DFT results

hybrid DFT (HSE06) run on BaFeO6I [P312], (11-20) surface, 7.9 Å film (remark: not the ground state) finished: theoretical band gap = 1.6 eV
hybrid DFT (HSE06) run on Zr4NbC4, (001) slab, about 9 Å thick (on the ordered crystal's own axes), with Si for the outermost C finished: theoretical band gap = 0.0 eV
hybrid DFT (HSE06) run on MnAl2Ge, (001) slab, about 8 Å thick (on the ordered crystal's own axes), with Tl for the outermost Al finished: theoretical band gap = 0.0 eV
hybrid DFT (HSE06) run on Zr3Pt2AuAl3(10-10) [P-62m], 17.7 Å film finished: theoretical band gap = 0.0 eV